Simulation summary

CsAg$_3$Se$_2$ (space group No. 12)
functional: r²SCAN+rVV10
theoretical band-gap energy: 0.48 eV